First-principles data

* amorphous Al2O3 with 7.2 OH per nm², reaction OH* + OctPO3H2 → C8H18O3P* + H2O (OctPO3H2 = octylphosphonic acid), 2.22 nm² cell: r²SCAN+rVV10 (remark: one patch of a glass that a learned potential made; other bonds change too; the path is probably at a poor site; the slab has a lower form) length of the new Al-O bond in the product 2.01 Å